crystal; space group; method; remark; heat of formation [eV/atom]
RbBS3; P21/c; DFT (PBEsol); -; -0.77
GaAl2Li3S6; C2; r2SCAN+D3(BJ)-ATM; doubtful: it includes the strain energy of another functional's geometry; -1.21
GaCs3Cl6; Fm-3m; PET-OMat-S (machine-learned potential); -; -1.81
Ga2SeS; P-3m1; PET-MAD-S 1.6 (machine-learned potential); doubtful: it includes the strain energy of another functional's geometry; -0.73
AlGaO3; R-3; r2SCAN meta-GGA; -; -2.69
SnGeO4; Pmn21; r2SCAN meta-GGA; doubtful: it includes the strain energy of another functional's geometry; -1.82
MgGeO2; Pm; DFT-LDA; doubtful: it includes the strain energy of another functional's geometry; -1.97
YBr; P-3m1; r2SCAN+SOC; doubtful: it includes the strain energy of another functional's geometry; -1.44